{"formula": "the product complex of the gas-phase ligand exchange Rh(acac)(cod) + SiH3N(CH3)2 → Rh(N(CH3)2)(cod) + SiH3OC(CH3)(CHC(CH3)(O))", "case": "singlet; acac: acetylacetonate, cod: 1,5-cyclooctadiene", "xc": "ωB97X-D3(BJ)", "Rh-O distance (bond that the reaction breaks) [Å]": 3.90, "Rh-O Mayer bond order (bond that the reaction breaks)": 0.00, "Si-N distance (bond that the reaction breaks) [Å]": 1.85, "Si-N Mayer bond order (bond that the reaction breaks)": 0.80, "Rh-N distance (bond that the reaction forms) [Å]": 2.15, "Rh-N Mayer bond order (bond that the reaction forms)": 0.32}